Computed values

Q: What does G0W0 from r2SCAN give for rhombohedral RhFeO3 (space group R3c) (start: r²SCAN)?
A: The band gap by G0W0 from r2SCAN is 1.94 eV, the least direct gap within one spin by G0W0 from r2SCAN is 1.94 eV, the splitting of the conduction edge between the spins by G0W0 from r2SCAN is 0.00 eV and the splitting of the valence edge between the spins by G0W0 from r2SCAN is 0.00 eV.

Task: estimate the r2SCAN with the gap of HSE06, with independent particles result for trigonal Zn4MgCaN4 (space group P-3m1).
Answer: film's extinction coefficient k at 193 nm 1.34 and film's refractive index n at 193 nm 2.27

Task: estimate the r2SCAN+U result for orthorhombic barium monoferrite (space group Cmc21).
Answer: density 4.77 g/cm³ and energy above competing phases -24 meV/atom
Experimentally, it has a density of 4.806 g/cm³ (orthorhombic, X-ray density, XRD Rietveld refinement).

Q: What does r2SCAN meta-GGA give for Ba3Al3N5 (space group P213)?
A: The energy of formation is -1.05 eV/atom.

Q: What does crystal optics for second-harmonic generation (r2SCAN's bands, shifted to HSE06's gap) give for Cs8Zn3BeTi4O16 (space group C2) (wavelength: 1064)?
A: The birefringence at 1064 nm is 0.003.

Q: What does Boltzmann equation in PET-MAD, on a structure that the potential relaxed and DFT didn't give for monoclinic Ag2Mg2YBaLiSb4 (space group P21/m) (temperature: 300)?
A: The share of the lattice thermal conductivity that is tunnelling between modes at 300 K by the Boltzmann equation in a learned potential is 23.72 %, the share of the heat-carrying phonons' scattering that is by four-phonon collisions at 300 K by the Boltzmann equation in a learned potential is 15.6 %, the free path beyond which half of the heat is carried at 300 K by the Boltzmann equation in a learned potential is 20.4 nm, the lattice thermal conductivity along a at 300 K by the Boltzmann equation in a learned potential is 0.96 W/(m K), the lattice thermal conductivity along b at 300 K by the Boltzmann equation in a learned potential is 1.03 W/(m K) and the lattice thermal conductivity along c at 300 K by the Boltzmann equation in a learned potential is 0.60 W/(m K).

Q: What does r2SCAN+rVV10 give for YNbO4 (space group P2/c)?
A: The net moment is 0.00 μB/atom.

Task: estimate the r2SCAN+U result for Bi4Ni4O11 (space group Pnma).
Answer: net moment 0.00 μB/atom